Calculated properties

K2SiP2 (space group Ibam, #72); r2SCAN and r2SCAN+rVV10; frequency of the highest polar LO mode: 496 cm^-1
Tl3VO4 (thallium(I) orthovanadate) (space group Imm2, #44); r²SCAN; frequency of the highest polar LO mode: 845 cm^-1
AuSiF6 (space group P-1, #2); r2SCAN and HSE06; frequency of the highest polar LO mode: 923 cm^-1
MgB4 (magnesium tetraboride) (space group Pnma, #62); r²SCAN; frequency of the highest polar LO mode: 1135 cm^-1
Ca4Bi2O (space group I4/mmm, #139); r2SCAN and r2SCAN+rVV10; frequency of the highest polar LO mode: 374 cm^-1
K2SiAs2 (space group Ibam, #72); r2SCAN and r2SCAN+rVV10; frequency of the highest polar LO mode: 407 cm^-1
Rb2Co(SO4)2·6H2O Tutton's salt; r2SCAN+U and HSE06; frequency of the highest polar LO mode: 3510 cm^-1
brannerite-type copper(II) metavanadate (space group C2/m, #12); r2SCAN and HSE06; frequency of the highest polar LO mode: 989 cm^-1
BiCu2InSe4 (space group I-42m, #121); r2SCAN and r2SCAN+rVV10; frequency of the highest polar LO mode: 213 cm^-1
langasite-type Ca3Al3NbSi2O14; r²SCAN; frequency of the highest polar LO mode: 1053 cm^-1
AgRhSnS4 (space group Imma); r²SCAN; frequency of the highest polar LO mode: 381 cm^-1
ZnMn2F6 (space group P42/mnm); r2SCAN+U and HSE06; frequency of the highest polar LO mode: 501 cm^-1
cubic rubidium cadmium trifluoride; r²SCAN; frequency of the highest polar LO mode: 476 cm^-1
Y2MoSiO8 (space group I-4); r²SCAN; frequency of the highest polar LO mode: 943 cm^-1
PrMnGeO5 (space group P-1); r2SCAN+U and HSE06; frequency of the highest polar LO mode: 824 cm^-1
CdZn2O3 (space group Cc, #9); r²SCAN; frequency of the highest polar LO mode: 543 cm^-1